{"compound": "Sb ad-cluster of 2 atoms on Cu(100)", "system": "most stable horizontal arrangement", "method": "r²SCAN+rVV10", "shortest Sb-Sb bond length in the cluster [angstrom]": 2.92, "distance to the nearest surface Cu atom [angstrom]": 2.55, "cluster charge by Bader (QTAIM) partitioning [e]": 0.05, "net spin magnetisation of the cluster by Hirshfeld partitioning [μB]": 0.0, "adhesion energy relative to the free cluster frozen in its supported geometry (positive = bound) [eV]": 5.65}